Simulation summary

| Compound | Symmetry | System | Method | Result |
|---|---|---|---|---|
| maricite-type AgMnO4V | - | v_O (q = 0), O-rich | r²SCAN+rVV10 | defect formation energy 4.23 eV |
| Ge2MnSe4 | No. 40 | - | HSE06 | computed bandgap 1.75 eV |